Calculated properties

## AgNaZnSiTe4 (space group I-4)
PET-MAD-S 1.6 (machine-learned potential) results
heat of formation: -0.38 eV atom⁻¹

## Ag2CuInS4 (space group Ama2)
DFT (PBEsol) results
heat of formation: -0.21 eV atom⁻¹

## Ta2MoS4Se2 (space group P3m1)
HSE06+D3(BJ) results
remark: doubtful: it includes the strain energy of another functional's geometry
heat of formation: -1.06 eV atom⁻¹

## Ru3Ni2Al5 (space group P2/m)
DFT (LDA) results
remark: doubtful: it includes the strain energy of another functional's geometry
heat of formation: -0.70 eV atom⁻¹

## B82 Ni2In
optB88-vdW results
remark: doubtful: it includes the strain energy of another functional's geometry
heat of formation: 0.07 eV atom⁻¹

## Zr3NbIn2C2 (space group P3m1)
r2SCAN+rVV10 results
heat of formation: -0.79 eV atom⁻¹

## BaPb2Sc4O9 (space group R-3m)
DFT (r2SCAN) results
heat of formation: -3.07 eV atom⁻¹

## Ti5Ga6 (space group Cmmm)
MACE-MPA-0 (machine-learned potential) results
heat of formation: -0.42 eV atom⁻¹

## TaPt4Se8Te2 (space group P3m1)
optB88-vdW results
remark: doubtful: it includes the strain energy of another functional's geometry
heat of formation: -0.32 eV atom⁻¹

## Hf2CoGe (space group P2_1/m)
hybrid DFT (HSE06) results
heat of formation: -0.47 eV atom⁻¹

## FeWS2Se2 (space group C2/m)
hybrid DFT (HSE06) results
remark: doubtful: it includes the strain energy of another functional's geometry
heat of formation: -0.33 eV atom⁻¹

## Ca2Ag (space group P-62m)
SCAN results
remark: doubtful: it includes the strain energy of another functional's geometry
heat of formation: -0.28 eV atom⁻¹